Calculations on a W(Ta) center in Cu3Au-type TaIr3 (1 in every 8 substituted) with HSE06 yield a density of states within about 0.4 eV of the Fermi energy of 0.225 states/eV per atom.
Calculations on a sheet of Ti2CF2 with PBEsol yield a density of states within about 0.4 eV of the Fermi energy of 0.329 states/eV per atom.
With HISS, we obtain for a V(Sc)^{0} center (site 2 of 2) in scandium iron carbide Sc3FeC3 (Cmcm) (28-atom supercell) a density of states within about 0.4 eV of the Fermi energy of 0.168 states/eV per atom, a near-EF spin polarization of 73.06 %, a total spin moment per cell of 8.989 Bohr magnetons and a largest atomic spin magnetic moment of 1.870 Bohr magnetons.
Calculations on the Ti-Ru-Ni-Al compound TiRuNiAl (F-43m) with vdW-DF-cx yield a density of states within about 0.4 eV of the Fermi energy of 0.684 states/eV per atom.